Computed values

Compound	Space group	Case	Theory	Remark	Result	experiment
bare Co(0001)	-	C atom (in CF; bonded to F, and to 3 Co of the surface) of reacted CF2 (split into CF (on Co) and F (on Co)), coverage 1.19 per nm²	PBEsol ΔSCF on r2SCAN+rVV10 geometries	its lab check passed, but had no case like this; other products may be lower	core-level C 1s binding energy (from the Fermi level, calibrated to one measured line) 285.15 eV	-
rutile SnO2	-	carbon incorporated on the oxygen sublattice (C_{O}), orthorhombic C_2v center, charge q = -1	RPBE at r2SCAN's lattice	-	mean distance from C to 3 Sn neighbours (for the defect's C) 2.067 Å	-
gas-phase protolysis WH2Cp2 + (CH3)3CNH2 → WH((CH3)3CNH)Cp2 + H2	-	-	transition-state theory with Eckart tunneling on PBE0-D3(BJ)//ωB97X-D3(BJ)	the same calculation in ωB97M-V missed its lab check on rates	log10 of the rate constant in cm³ molecule⁻¹ s⁻¹ (100 °C, high-pressure limit) -52.5; log10 of the rate constant in cm³ molecule⁻¹ s⁻¹ (200 °C, high-pressure limit) -44.7; log10 of the rate constant in cm³ molecule⁻¹ s⁻¹ (300 °C, high-pressure limit) -39.5; log10 of the rate constant in cm³ molecule⁻¹ s⁻¹ (400 °C, high-pressure limit) -35.9	-
hydroxylated (101) face of α-cristobalite SiO2 with 4.9 OH nm⁻² present as single silanols	-	band of the Si-O stretch of OH bonded to Hf and Si (one mode per cell) at the reacting site before the step O-HfCl3* + glycol → O-HfCl2(OCH2CH2OH)* + HCl (earlier: HfCl4 binds at O-H and loses Cl as HCl), supercell cross-section 1.6 nm²	DFT (PBEsol)	not checked against measurements; less sure, as it couples to atoms that were held; rough, from few k-points	infrared intensity (per cell, summed over both in-plane directions) 430 km/mol	-
(001) facet of monoclinic-phase HfO2, fluorinated to 7.6 bridging F per nm²	-	Cl atom (bonded to Si, and to Hf of the surface) of intact adsorbed SiMe3Cl, adsorbed at a surface density of 0.95 × 10¹⁴ per cm²	HSE06 ΔSCF on r2SCAN+rVV10 geometries	its lab check passed, but had no case like this; one of several forms of this termination; the surface is metastable, as it has a lower form; at best metastable, as a reacted form is lower	core-level Cl 2p3/2 binding energy (from the vacuum level of the adsorbate-free surface, calibrated to one measured line) 205.65 eV	-
amorphous gallium-zinc oxide (1:5 Ga:Zn)	-	O atom (bonded to 1 Ga and 3 Zn; 2.86 Å from the defect) at interstitial H (charge -1; as H on metal; nearest metals Zn at 1.6 Å, Zn at 1.8 Å, Zn at 3.1 Å, Zn at 3.2 Å and Ga at 3.3 Å)	r2SCAN meta-GGA	not checked against measurements; a learned potential made the glass; usually not the lowest form at this charge; without the cell's charged background, about 0.2 eV higher per unit of positive charge; with the core hole its sign may differ	initial-state O 1s binding-energy shift (relative to its element's mean in the defect-free film) -0.22 eV; initial-state O 1s binding-energy shift (relative to the same atom without the defect) 0.23 eV	-
gas-phase ligand exchange Co(acac)2 + BCl3 → Co(acac)Cl + BCl2OC(CH3)(CHC(CH3)(O))	-	acac: acetylacetonate	PBE0-D3(BJ)//ωB97X-D3(BJ)	not checked against measurements	reaction enthalpy at 298 K -59.3 kJ/mol	-
3C-SiC	No. 216	silver incorporated on the silicon sublattice (Ag_{Si}), M_tot = 2 μ_B at q = +1, M_tot = 3 μ_B at q = 0	r2SCAN + one-dimensional multiphonon theory with HSE06 coupling	the carrier changes its orbital on the way; other routes probably dominate; such values missed their lab check badly, and real capture can be far faster	direct multiphonon capture cross-section at 300 K (electron capture at charge +1) 1.4e-23 cm²	-
Si(001)-(2×1), bare except at the reaction site	-	reaction SiHCl* → Si* + HCl(g) (elimination from an adsorbed fragment; the group's Cl leaves with one of its own H atoms) bridging the two atoms of one dimer (Si and Si), periodic surface cell, 2.36 nm²	rev-vdW-DF2//r2SCAN+rVV10	not checked against measurements; a structure isn't fully relaxed; the path was followed in a higher electronic state; the products lie above the transition state; the saddle covers only part of the step	activation barrier (largest rise from a minimum to a saddle) 0.68 eV	-
Nb2N	No. 162	chlorine interstitial (Cl_{i}), preferred site, Cl from HCl with H2 evolution	r2SCAN+rVV10 on rescaled r2SCAN geometries	not checked against measurements; the lowest interstitial has a host atom off its site, which may take a high barrier to reach; in the undisturbed crystal it would dissolve less, bind to vacancies more strongly and perhaps move faster	solution energy (without zero-point energy) 4.46 eV; solution energy (with zero-point energy from r2SCAN) 4.48 eV	-
Si3H8* dissociation into SiH3SiH2SiH2* and H* on the Si-terminated (112) surface of tetragonal WSi2 with 14.5 preadsorbed F atoms per nm²	-	cell cross-section 1.24 nm^2	harmonic transition-state theory on optB88-vdW//rev-vdW-DF2	the same calculation in rev-vdW-DF2 missed its lab check on clean surfaces' barriers; the surface itself rearranges; the layer rearranges into a lower form than its reference; the layer has a lower arrangement that the search missed; counts from the reactant's rearranged layer; the top may be too high, as its layer is in a higher form than the reactant's; may include a further rebuilding of the surface	log10 of the forward rate constant in s⁻¹ (200 °C) -6.0; log10 of the forward rate constant in s⁻¹ (300 °C) -2.8; log10 of the forward rate constant in s⁻¹ (400 °C) -0.6	-
the reaction Ru(acac)2(CO)2(g) + 6 AlH3(N(CH3)3)(g) → RuAl6(s) + 6 N(CH3)3(g) + 2 CH3CHCH2(g) + 6 CO(g) + 10 H2(g)	-	acac: acetylacetonate	CCSD(T) with measured sublimation enthalpies and rev-vdW-DF2's formation energy of the solid	-	reaction enthalpy at 298 K 3.16 eV	-
diffusion of the pair of substitutional Cu and a vacancy on Ti sites along the Σ3 (112)[1-10] symmetric tilt grain boundary in rock-salt TiN	-	-	r2SCAN meta-GGA	not checked against measurements	segregation energy from the same defect in bulk TiN (negative if bound) -1.74 eV	-
amorphous indium-gallium oxide (1:2 In:Ga)	-	O atom (bonded to 2 In and 1 Ga; 3.50 Å from the defect) at an O vacancy (charge 0; the missing O was bonded to 1 In and 2 Ga; nearest metals Ga at 1.2 Å, In at 2.2 Å, Ga at 2.6 Å, Ga at 2.8 Å and Ga at 3.5 Å)	HSE06 on r2SCAN geometries	such values missed their lab check; a learned potential made the glass	quadrupole coupling C_Q of ¹⁷O 4.26 MHz	-
ordered In0.5Al0.5P	No. 115	selenium incorporated on the phosphorus sublattice (Se_{P})	DD-RSH-CAM + a hydrogenic model with r2SCAN's band mass	this method missed its lab check	transition level above valence band (+1/0) 2.33 eV; transition level below conduction band (+1/0) 0.05 eV	In0.5Al0.5P (alloy, F-43m): defect level below the conduction band = 72 meV (for Se, donor)
reaction cyclo[CH(Si)CHCHCHCH]* → (Cp)* + Si* on Co/Si-terminated CoSi2(110)	-	-	RPBE//rev-vdW-DF2	-	activation barrier from the adsorbed reactant 0.91 eV	-
ordered ZnSe0.25S0.75	No. 215	titanium interstitial (Ti_{i}), chemically ordered alloy	r2SCAN with HSE06 band edges	a lower state may be missing; such peaks were too low in GaN	emission peak if radiative (hole capture at charge +1) 1.42 eV	-
the second intermediate in the aqueous cleavage of the Si-H bond of SiH-H on an edge of a ten-atom cage cut from silicon and capped with H, as on a (100) face (a cluster model of silicon) by OH⁻ with N(CH3)4⁺	-	3 further explicit waters, etchant at 1 mol/L, its parts already together, associative path; at this point: with the bond broken and a new group on the center	ωB97M-V/SMD//B3LYP-D4	-	intrinsic atomic orbital charge on the central Si 0.73 e; intrinsic atomic orbital charge on the leaving H -0.49 e; Si-O Wiberg bond order (new bond) 0.78	-
rutile (TiO2)	-	tantalum incorporated on the titanium sublattice (Ta_{Ti}), charge 0, spin 1/2, about C2v symmetry, nucleus: Ta with 6 O at 1.96 to 1.99 Å, part of the defect, 8.86 Å from the atom with the most spin	DD-PBE0 on HSE06 geometries	the defect's images may have set the spin's place	net spin on the atom (in its Voronoi cell) 0.001 electrons	-
wet-etch step in which H3PO4 and H3O⁺ in water jointly break the Si-O bond of the SiO2 cluster model Si(OSiH3)2F-OSiH3	-	extra explicit H2O: 3, etchant: 1 mol/L, preassociated, mechanism: associative	ωB97M-V/SMD//B3LYP-D4	this method missed its lab check	Gibbs energy of the reactant complex relative to the separated reactants (25 °C) 27.5 kJ/mol; Gibbs energy of the first transition state relative to the separated reactants (Si-O forms, 25 °C) 60.1 kJ/mol; Gibbs energy of the first intermediate relative to the separated reactants (adduct, 25 °C) 51.5 kJ/mol; Gibbs energy of the second transition state relative to the separated reactants (H transfer, 25 °C) 63.3 kJ/mol; Gibbs energy of the third transition state relative to the separated reactants (Si-O breaks, 25 °C) 69.0 kJ/mol	-
MoOCl4 on Si-precovered (8.9 nm⁻²), Si-terminated Mo3Si(110)	-	cell cross-section 1.35 nm^2	rev-vdW-DF2	an adsorbed state may be short-lived; it may split as it lands	shortest bond from adsorbate Mo to surface Si 3.15 Å; shortest bond from adsorbate Cl to surface Si 2.22 Å; shortest bond from adsorbate O to surface Si 1.65 Å; longest Mo-Cl bond length within the adsorbate 2.51 Å; Mo-O bond length within the adsorbate 1.93 Å	-
Ag_1 on clean MgO(100)	-	-	DFT (PBEsol)	the same calculation in r2SCAN+rVV10 missed its lab check on barriers	hopping diffusion barrier in the easiest direction 0.149 eV	-
near-interface As dangling-bond trap with Al, Ga and In back bonds (one of each) for Al2O3 on As-terminated In0.5Ga0.5As(001)	-	1.0 Å into the In0.5Ga0.5As from interface 2, the lower As-terminated (001) face of In0.5Ga0.5As against Al2O3, total charge 0, reaction: As-H + NH3 → As-NH2 + H2	HISS	one path at one site in one model; an end point may not be fully relaxed; more than one step, with one saddle converged; the path dips below its end; not checked against measurements	reverse barrier 0.76 eV	-
the reaction cyclo[C(O)CCCHCHCH]* → CCCHCHCHCO* on Ir(100)	-	-	harmonic transition-state theory on r2SCAN+rVV10//rev-vdW-DF2	the same calculation in rev-vdW-DF2 missed its lab check on barriers	log10 of the forward rate constant in s⁻¹ (200 °C) 5.2; log10 of the forward rate constant in s⁻¹ (300 °C) 6.6; log10 of the forward rate constant in s⁻¹ (400 °C) 7.6; log10 of the backward rate constant in s⁻¹ (300 °C) -1.4	-
Cl_O in low-density a-InGaZnO4 (4.75 g/cm³)	-	on O site, pre-defect bond distances to Ga/Zn/Zn = 1.80/1.91/2.10 Å	r2SCAN meta-GGA	a learned potential made the glass; not checked against measurements; one site in one model	Fermi level, counted upwards from the conduction band minimum, at which the ion takes two electrons and parts into a neutral O vacancy and a distant ion (charge +1) 0.43 eV	-
bare (110) face of In0.5Ga0.5As	-	F atom (bonded to 2 In of the surface) of reacted ClF3 (split into Cl (on As and In), F (on Ga), F (on In) and F (on Ga and In)), adsorbed at a surface density of 0.69 × 10¹⁴ per cm²	HSE06 ΔSCF on r2SCAN+rVV10 geometries	its lab check passed, but had no case like this; the alloy is an ordered stand-in; other products may be lower	core-level F 1s binding energy (from the vacuum level of the adsorbate-free surface, calibrated to one measured line) 688.85 eV	-
fluorinated beta-Ga2O3(010), 11.6 F/nm²	-	reaction Ga* + F* + CF3COOH(g) → Ga(CF3COO)* + HF(g) at a top Ga atom (originally bonded to 3 F and 2 O), 1.37 nm^2 surface supercell	ωB97M-V//r2SCAN+rVV10	not checked against measurements; the surface is metastable, as it has a lower form	reaction energy of the ligand's uptake -1.01 eV	-
amorphous phase of In-Ga-Zn-O with 2:3:1 cation stoichiometry	-	O atom (bonded to 1 In and 2 Ga; 3.81 Å from the defect) at interstitial H (charge +1; as a hydroxyl; nearest metals Ga at 2.3 Å, Zn at 2.5 Å, In at 2.6 Å, Ga at 3.0 Å and In at 3.2 Å)	r2SCAN meta-GGA	such values missed their lab check; a learned potential made the glass	quadrupole coupling C_Q of ¹⁷O 5.47 MHz; field-gradient asymmetry η 0.28	-
Mo	Im-3m	Ru-S pair (Ru on Mo's site and S on Mo's site), 108-site supercell, 2.44 Å apart, on lattice sites 2.73 Å apart, sharing 3 host neighbours	r2SCAN meta-GGA	this method missed its lab check on indium's pairs in Cu and Ag	binding energy (positive if they attract) 0.359 eV	-
m-ZrO2	-	selenium incorporated on the oxygen sublattice (Se_{O}), +1 charge state, spin-1/2, at the O site with 3 Zr neighbors at an average distance of 2.09 Å, near-C1 symmetry	PBEsol on HSE06 geometries	this charge is never the stable one	net spin on all the O atoms 0.46 electrons; net spin on all the Se atoms 0.47 electrons; net spin on all the Zr atoms 0.07 electrons	-
perovskite CaTiO3 with 2 Ca replaced by Na and 2 Ti by Ta in a supercell of 8 formula units	-	single stress-free SQS cell, P1, axes apc ≤ bpc ≤ cpc	DFT (PBEsol)	not checked against measurements	lattice constant a 3.822 Å; lattice constant b 3.825 Å; lattice constant c 3.844 Å; volume per formula unit 56.18 Å³	-
B-Gd co-doped h-BN-like AlN (4.17% B, 4.17% Gd of cation sites), constrained to be planar	-	zero stress, one Al44B2Gd2N48 special quasirandom structure (SQS)	r2SCAN+rVV10	-	effective coordination number of Al 4.4; mean bond length of Al 1.938 Å; effective coordination number of B 3.0; mean bond length of B 1.592 Å; effective coordination number of Gd 4.8; mean bond length of Gd 2.198 Å	-